Compound  Space group  System  Functional  Remark  Result
Al2O3 on (0001) GaN  -  O atom (bonded to 4 Ga at 1.97 to 2.19 Å; 0.1 Å from the defect's centre; 1.5 Å into the GaN from the interface at the Ga face (0001) of GaN) at an N vacancy (charge +1; 1.5 Å into the GaN from the interface at the Ga face (0001) of GaN) in a stack  HSE06 ΔSCF  atoms' shifts narrowly missed their lab check; one small model of the interface; the glass has partly ordered; includes a wider rearrangement of the stack; atoms move off their sites  EB(O 1s, with defect) − EB(O 1s, same atom without defect) 0.40 eV
aqueous-phase reaction of OH⁻ with SiH2F-SiH3 (Si cluster model) that breaks the Si-Si bond  -  associative pathway, 3 additional explicit waters, etchant concentration 1 mol/L  ωB97M-V/SMD//B3LYP-D4  this method missed its lab check; rough, as its top isn't a saddle  gas-phase electronic contribution to ΔG‡ at 25 °C -50.4 kJ mol⁻¹; ΔΔG‡_solv (continuum model, 25 °C) 29.5 kJ mol⁻¹; ΔZPE term of the free-energy barrier ΔG‡ at 25 °C 4.9 kJ mol⁻¹
amorphous Ga-Zn oxide (Ga:Zn = 1:2)  -  O atom (neighbours Zn at 1.86 Å (which has 2 O), Zn at 1.90 Å (4 O), Zn at 2.05 Å (4 O), Zn at 2.10 Å (4 O); 2.67 Å from the defect) at an O vacancy (charge 0; the missing O was bonded to 1 Ga and 3 Zn; nearest metals Zn at 1.4 Å, Ga at 1.7 Å, Zn at 2.5 Å, Zn at 2.7 Å and Zn at 2.8 Å)  r²SCAN with a full core hole  such values missed their lab check; a learned potential made the glass  O K-edge XANES onset shift (same atom, with defect minus without) -0.09 eV; change in oxygen K-edge X-ray absorption centroid energy from that of the same atom without the defect -0.15 eV
the reaction SiH4* → SiH3* + H* on Ni/Si-terminated NiSi(111) precovered with 1.9 dmap per nm²  -  1.54 nm² cell, dmap: 1-dimethylamino-2-propoxide  harmonic transition-state theory on RPBE//rev-vdW-DF2  an adsorbed state may be short-lived; the layer has a lower arrangement that the search missed  log10 k_fwd (s⁻¹) at 200 °C 4.7; log10 k_fwd (s⁻¹) at 300 °C 6.1; log10 k_fwd (s⁻¹) at 400 °C 7.0
reaction Rh(Cp)* + O* → Rh* + cyclo[CH(O)CHCHCHCH]* on Rh(100)  -  -  rev-vdW-DF2  this method puts whole depositions too far uphill  ΔEr (each adsorbed species calculated separately) 0.36 eV
silyl-transfer reaction SiF4 + SiH2Cl2 → SiHCl2SiF3 + HF in the gas phase  -  -  ωB97X-D3(BJ)  -  d(Si-F) for the reacting bond of reactant 1 1.57 Å; Si–F Mayer bond order in the first reactant (reacting bond) 1.20; q_Hirshfeld(Si) in the first reactant 0.69 e; internuclear distance of the reacting H–Si bond in the second reactant 1.47 Å; H–Si Mayer bond order in the second reactant (reacting bond) 0.94
baddeleyite-type hafnium oxide  -  Sr(Hf)–Nb(Hf) pair, charge -2, spin 1/2, about C1 symmetry, nucleus: Hf with 7 O at 2.04 to 2.25 Å, 3.55 Å from the atom with the most spin  HSE06  hardly checked against measurements for such a metal; the isotropic part lacks core polarization  isotropic component of the ¹⁷⁷Hf hyperfine tensor 6.25 MHz; dipolar ¹⁷⁷Hf hyperfine coupling constant T (A∥ = a_iso + 2T) 0.28 MHz
*SiH4 → *SiH3 + *H on Mo(321) predosed with silicon to 5.4 atoms nm⁻²  -  cell cross-section 1.11 nm^2  r²SCAN+rVV10//rev-vdW-DF2  the same calculation in rev-vdW-DF2 missed its lab check on clean surfaces' barriers; an adsorbed state may be short-lived; it may split as it lands  energy barrier for the surface reaction from the adsorbed initial state 0.01 eV
As substituting on the Si site at the (211) twin interface in C11b-type MoSi2  -  solute swapped for a Si atom 1.2 Å from the plane of the boundary, one per 0.85 nm² of boundary area  r2SCAN  not checked against measurements  energy change on moving the solute from a substitutional site in bulk MoSi2 to the segregation site -0.33 eV
Sc(Me-amd)3 adsorbed on Al/Sc-terminated Al3Sc(111) precovered with 15.3 Al per nm²  -  2.03 nm² cell, Me-amd: N,N'-dimethylacetamidinate  r²SCAN+rVV10//rev-vdW-DF2  the same calculation in rev-vdW-DF2 missed its lab check on clean surfaces; the surface itself rearranges; the layer rearranges into a higher form than its reference, and a lower one may exist; it binds differently on the clean surface  adsorption energy penalty vs. the clean surface (positive = weaker binding) -0.25 eV
Au-for-W substitution in amorphous W64B20N16  -  mean across local environments, one per site  r2SCAN  not checked against measurements; a learned potential made the glass; only 2 sites gave a value; sites were chosen for an easy hop of the host's atom  energy gained on bringing a W vacancy from far away to a neighbouring site 0.66 eV; energy barrier for hopping into an adjacent W vacancy 0.34 eV; vacancy-assisted diffusion activation energy measured from the W self-diffusion value (difference of migration barriers, less the binding to the vacancy) -1.12 eV
diamond-cubic Ge  Fd-3m  Co on Ge's site, at the measured lattice, charge -1, spin 1, about C3v symmetry, nucleus: Ge with 1 Co at 2.36 Å and 3 Ge at 2.43 to 2.47 Å, 2.36 Å from the atom with the most spin, mean of 3 alike  PBEsol on HSE06 geometries  a mean over unlike nuclei or directions; sensitive to the k-mesh; the isotropic part lacks core polarization  ⁷³Ge Fermi contact hyperfine interaction -17.1 MHz; anisotropic ⁷³Ge hyperfine coupling constant b (A∥ = a + 2b) -0.88 MHz
rhombohedral lanthanum aluminate  R-3c, #167  point defect In(Al)  HSE06  -  distance between In and its nearest neighbor O in the +1 charge state 2.05 Å; off-center displacement of In (charge state +1) 0.03 Å; distance between In and its nearest neighbor O in the 0 charge state 2.06 Å; off-center displacement of In (charge state 0) 0.00 Å
a single Co adatom on two layers of pseudomorphic Rh on Ru(0001)  -  -  PBEsol  not checked against measurements; the added element's arrangement is assumed  hopping diffusion barrier E_hop along the lowest-barrier direction 0.293 eV
fluorinated wurtzite ZnO(10-10) with 11.9 F/nm²  -  ligand transfer F* + SiHCl3 → Cl* + SiHFCl2, which hands Cl to a top Zn atom (originally bonded to 4 F and 1 O), 1.34 nm^2 surface supercell  RPBE//r²SCAN+rVV10  not checked against measurements; the surface is metastable, as it has a lower form  energy of the most strongly bound state found relative to the separated reactants -0.39 eV
the second transition state in the aqueous cleavage of the Ga-O bond of Ga(OH)2(H2O)-OGa(OH)2(H2O) (a cluster model of Ga2O3) by HF  -  3 further explicit waters, etchant at 1 mol/L, a path on which the metal first binds the new group; at this point: Ga-O breaks and H transfer  B3LYP-D4/C-PCM  -  Ga–O distance to the leaving group 2.923 Å; magnitude of the imaginary frequency ν‡ 44 cm⁻¹